ordered Hg$_{0.2}$Zn$_{0.8}$S$_{0.4}$Se$_{0.6}$ in Cm, No. 8 was studied in r²SCAN, where its unit cell dimension a equals 6.920 angstrom, its b-axis length equals 4.001 angstrom, its c-axis lattice parameter equals 16.56 angstrom, its mass density equals 5.582 g/cm^3, its nearest-neighbor distance averaged over all atoms equals 2.405 angstrom and its average bond length from Zn to its 4 closest atoms equals 2.428 angstrom. A Se dopant on a S site (site 1 of 3) in a sheet of ordered InGaS$_{1.5}$Te$_{1.5}$ (1 in 6) was studied in r²SCAN, where its ΔE$_{sub}$ equals 0.11 eV. Within vdW-DF-cx, Mg2Cu3Ge in R-3m is found to have a near-Fermi-level density of states (DOS, window half-width ≈ 0.4 eV) of 0.258 states/eV per atom. MoTlOCl$_{4}$ in C2, No. 5 was studied in HSE, where its maximum site-projected spin moment equals 0.860 μ_B.